Computed values

r²SCAN+rVV10 predicts that trigonal MgBe2P2 [P-3m1] has a density of 2.44 g/cm³, an energy above competing phases of -89 meV/atom and a cohesive energy of 3.92 eV/atom.
r²SCAN predicts that tetragonal KAu3In4 [P4/mmm] has a volume of 25.1 Å³/atom.
r²SCAN gives Ga3SiCN3 [Pmn21] a net moment of 0.00 μB/atom.
HSE06 predicts that trigonal ordered AgIn0.5Al0.5O2 [P-3m1] has a theoretical least direct gap of 3.06 eV, a density of 6.80 g/cm³ and an energy above competing phases of 97 meV/atom.
DD-r²SCANH with spin-orbit coupling gives Ba2SiTe4 [P21/m] a theoretical band gap of 2.01 eV.
HSE06 predicts that Ga2GeO5 [Pnnm] has a theoretical band gap of 4.50 eV.
r²SCAN predicts that ErAu2In [Fm-3m] (remark: 4f moments left out) has a net moment of 0.00 μB/atom.
r²SCAN predicts that hexagonal Hf4ZnN2 [P63/mmc] has an energy of formation of -1.20 eV/atom.
DD-r²SCANH with spin-orbit coupling predicts that thortveitite-type In2Ge2O7 [C2/m] has a theoretical band gap of 5.20 eV. In the lab, it shows a band gap of 4.43 eV.
r²SCAN predicts that trigonal RbCu3O2 [P-3m1] (remark: without LO-TO splitting) has a top optical phonon of 631 cm-1.
r²SCAN, for the best-conducting or the mean polarisation predicts that rhombohedral Mn6Fe7 [R-3m] (wavelength: 633, thickness: 10) (remark: above a zero of ε1 at 0.50 eV that is too damped to count) has an energy of the lowest plasmon for the best-conducting or the mean polarisation of 10.06 eV.
Boltzmann equation in r²SCAN+rVV10 predicts that rhombohedral ZnInAsSe [R3m] has a ratio of the best direction's lattice thermal conductivity to the worst's at 300 K by the Boltzmann equation in r2SCAN of 1.08, a lattice thermal conductivity in its worst direction at 300 K by the Boltzmann equation in r2SCAN of 9.84 W/(m K), a mean width of the phonons, as a share of their frequency, in r2SCAN with dispersion forces at 300 K of 1.6 % and a mean lattice thermal conductivity at 300 K by the Boltzmann equation in r2SCAN of 10.10 W/(m K).
r²SCAN predicts that tetragonal SrPrCo4P4 [P4/mmm] has an energy of formation of -0.91 eV/atom.
r²SCAN predicts that a (20-21)-oriented surface of hexagonal Sc4GeN3 [P63/mmc] has a surface energy of 1.83 J/m2.
r²SCAN gives orthorhombic DyV2Fe10 [Immm] an energy of formation of -0.03 eV/atom.
r²SCANh gives tetragonal SrMg3SiN4 [I41/a] an electronic permittivity of 4.47, a lowest optical vibration at Γ of 50 cm⁻¹ and a highest vibration at Γ, with the longitudinal shift of 875 cm⁻¹.
r²SCAN, Reuss's bound at 300 K gives orthorhombic CaO3 [Aea2] a Reuss bulk modulus at 300 K by r2SCAN of 74.4 GPa.
r²SCAN predicts that rutile IrO2 has a shear modulus of 109 GPa and a Young's modulus of 290 GPa.
HSE06 predicts that Ag2AlBS4 [I-4] has a theoretical least direct gap of 3.42 eV.
r²SCAN predicts that a (0001)-oriented surface of hexagonal Cu3In [P63/mmc] has a surface energy of 1.18 J/m2.
r²SCAN+rVV10 gives a (1 1 0)-oriented surface of monoclinic ordered Sn0.5Si0.5Te [Pm] (remark: may be polar) a surface energy of 0.36 J/m2.
r²SCAN predicts that a (1 1 1)-oriented surface of orthorhombic Fe5Pt [Cmmm] has a work function of 4.09 eV.
r²SCAN gives orthorhombic Ba2AlGe2 [Ibam] a net moment of 0.00 μB/atom.
r²SCAN predicts that a (1 1 2)-oriented surface of tetragonal Ti2NbBi [P42/mmc] has a work function of 3.64 eV.